Computed values

Task: estimate the DFT (PBE) result for Ga7Sb6As in R3m, No. 160.
Answer: formation energy from the elements -0.2 eV atom⁻¹

Task: estimate the SevenNet-0 (machine-learned potential) result for HfTiPb2O6 in P4/mmm, No. 123.
Answer: formation energy from the elements -2.4 eV atom⁻¹

Q: What does PBE+D3 give for Zn3CdMg2O6 in P3m1, No. 156 (remark: doubtful: it includes the strain energy of another functional's geometry)?
A: The formation energy from the elements is -1.7 eV atom⁻¹.

Task: estimate the DFT (PBEsol) result for B20 CoSi in P213 (remark: doubtful: it includes the strain energy of another functional's geometry).
Answer: formation energy from the elements -0.7 eV atom⁻¹
Experimentally, it has a formation enthalpy of -24 kcal/mol (FeSi type).

Task: estimate the PET-MAD-S 1.6 (machine-learned potential) result for CdAg2Li in Fm-3m, No. 225.
Answer: formation energy from the elements -0.2 eV atom⁻¹

Q: What does DFT-LDA give for Al2Co3Ni3 in P-6m2, No. 187?
A: The formation energy from the elements is -0.3 eV atom⁻¹.

Task: estimate the PBE+U result for TaV3Cu2O8 in R-3m, No. 166.
Answer: formation energy from the elements -2.3 eV atom⁻¹

Task: estimate the MACE-MPA-0 (machine-learned potential) result for ZnHgTe2 in P-4m2, No. 115.
Answer: formation energy from the elements -0.3 eV atom⁻¹

Q: What does DFT-LDA give for TiO2 in Pnma, No. 62 (remark: doubtful: it includes the strain energy of another functional's geometry)?
A: The formation energy from the elements is -3.3 eV atom⁻¹.
In experiments on TiO2 (orthorhombic), the formation enthalpy is -912 kJ/mol (293 K).

Task: estimate the LAK result for PtAgCuAl in Pmmm (remark: doubtful: it includes the strain energy of another functional's geometry).
Answer: formation energy from the elements -0.3 eV atom⁻¹

Task: estimate the r2SCAN meta-GGA result for TaSiCSn in P3m1, No. 156 (remark: doubtful: it includes the strain energy of another functional's geometry).
Answer: formation energy from the elements 0.6 eV atom⁻¹

Q: What does r2SCAN meta-GGA give for YNbO4 in P4/nbm?
A: The formation energy from the elements is -3.5 eV atom⁻¹.

Q: What does optB88-vdW give for Al4Ni3Cu in P4/mmm, No. 123?
A: The formation energy from the elements is -0.6 eV atom⁻¹.

Q: What does DFT (PBEsol) give for Ga2NP in R3m?
A: The formation energy from the elements is -0.2 eV atom⁻¹.

Q: What does PET-OMat-S (machine-learned potential) give for SbTaAs2Cl2 in P3m1 (remark: doubtful: it includes the strain energy of another functional's geometry)?
A: The formation energy from the elements is -0.3 eV atom⁻¹.

Task: estimate the r2SCAN meta-GGA result for V3Ta5N8 in Fmm2, No. 42.
Answer: formation energy from the elements -1.3 eV atom⁻¹

Q: What does DFT (PBEsol) give for WCaBa2O6 in Fm-3m, No. 225?
A: The formation energy from the elements is -2.9 eV atom⁻¹.

Q: What does DFT (PBE) give for Al2Li3As2 in C2/m, No. 12?
A: The formation energy from the elements is -0.3 eV atom⁻¹.

Q: What does DFT (PBE) give for GaSc2Y2N5 in R3m, No. 160?
A: The formation energy from the elements is -1.4 eV atom⁻¹.

Task: estimate the WC result for V3Ta3Sb2 in Pmm2, No. 25 (remark: doubtful: it includes the strain energy of another functional's geometry).
Answer: formation energy from the elements -0.1 eV atom⁻¹

Q: What does DFT (PBEsol) give for Co2Si in P63/mmc, No. 194 (remark: doubtful: it includes the strain energy of another functional's geometry)?
A: The formation energy from the elements is -0.5 eV atom⁻¹.
In experiments on Co2Si (Pnma), the formation enthalpy is -115 kJ/mol (298 K).

Task: estimate the DFT-LDA result for InGa3Sb3As in P3m1.
Answer: formation energy from the elements -0.1 eV atom⁻¹

Q: What does DFT-LDA give for MoTaSTe3 in P3m1, No. 156 (remark: doubtful: it includes the strain energy of another functional's geometry)?
A: The formation energy from the elements is -0.4 eV atom⁻¹.

Q: What does DFT (PBE) give for Al2TiRu in Fm-3m, No. 225?
A: The formation energy from the elements is -0.4 eV atom⁻¹.

Task: estimate the r2SCAN meta-GGA result for Bi2ScS4I in P4/mmm, No. 123.
Answer: formation energy from the elements -0.8 eV atom⁻¹

Q: What does PW91 give for CdHgTe2 in R3m?
A: The formation energy from the elements is -0.3 eV atom⁻¹.

Q: What does DFT-LDA give for a sheet of Bi2Se3?
A: The formation energy from the elements is -0.3 eV atom⁻¹.

Task: estimate the DFT (PBE) result for SnSb2P2I2 in R3m, No. 160.
Answer: formation energy from the elements 0.1 eV atom⁻¹

Q: What does DFT (PBEsol) give for Ba2SrTi3O9 in Cmm2?
A: The formation energy from the elements is -3.2 eV atom⁻¹.

Q: What does SevenNet-0 (machine-learned potential) give for MgCu2SiO4 in P-3m1, No. 164?
A: The formation energy from the elements is -1.4 eV atom⁻¹.

Q: What does PET-OMat-S (machine-learned potential) give for In3Ni in P63/mmc, No. 194 (remark: doubtful: it relaxed to a cell whose proportions differ from the given one's by over 8%)?
A: The formation energy from the elements is 0.1 eV atom⁻¹.

Q: What does rSCAN give for WBa3S6 in Fm-3m, No. 225 (remark: doubtful: it includes the strain energy of another functional's geometry)?
A: The formation energy from the elements is -1.5 eV atom⁻¹.